compound, symmetry, case, functional, remark, surface energy [J/m²]
(11-22) AlB2-type vanadium diboride surface, P6/mmm, -, DFT (r2SCAN), -, 2.36
(22-1) monoclinic Ag3PbZn4In(AsO4)6 surface, C2, -, DFT (r2SCAN), may be polar, 0.61
(111) monoclinic Ca9Y2O12 surface, C2/m, -, DFT (r2SCAN), -, 1.02
W3SeS5, Cmc21, (113) surface, r²SCAN+rVV10, may be polar, 1.26
(01-12) trigonal YThBeAl2Si3 surface, P3m1, -, DFT (r2SCAN), -, 1.11
rhombohedral Sr4Ga6O12(O2), R3, (10-10) surface plane, DFT (r2SCAN), -, 1.11
(001) orthorhombic RhCuAs surface, Pnma, -, DFT (r2SCAN), -, 0.97
(0001) hexagonal Pt4Cu3 surface, P6_3/mmc, -, DFT (r2SCAN), -, 0.99
(100) rock-salt hafnium nitride surface, -, -, DFT-PBEsol, -, 1.71
(061) orthorhombic Rh3SbTe2 surface, Cmcm, -, r²SCAN+rVV10, -, 0.90
Ag2ZnSiO4, Pc, (001) surface, DFT (r2SCAN), -, 0.83
(010) monoclinic IrTa7Nb7ReO40 surface, Cm, -, DFT (r2SCAN), -, 1.16
(001) orthorhombic TiNb2Co2NiSi3 surface, Pnma, nonmagnetic calculation, DFT (r2SCAN), -, 2.92
MnFe3N4, P-4m2, (100) surface, DFT (r2SCAN), -, 1.60
(131) orthorhombic LaIr2InN surface, Cmcm, -, DFT (r2SCAN), -, 1.11
(210) cubic MgNbIrZn surface, F-43m, -, DFT (r2SCAN), -, 1.89
(0001) trigonal mercuric fluoride surface, P-3m1, -, r²SCAN+D4, -, 0.15
(20-23) hexagonal MgPt2Si surface, P6_3/mmc, -, DFT (r2SCAN), -, 1.46
(20-1) monoclinic GaTeI surface, P2_1/c, -, r²SCAN+D4, -, 0.18
(11-1) triclinic In8Ga23IrO48 surface, P1, -, DFT (r2SCAN), -, 0.66
K2Hf6P3Te6, P-31m, (0001) surface, r²SCAN+rVV10, -, 0.39
(120) orthorhombic LiBe2BO4 surface, Pmn2_1, -, DFT (r2SCAN), -, 1.22
(101) tetragonal CaMnPt6Al2 surface, I4/mmm, -, DFT (r2SCAN), -, 1.44
(10-11) rhombohedral InNbO3 surface, R3m, -, DFT (r2SCAN), -, 0.40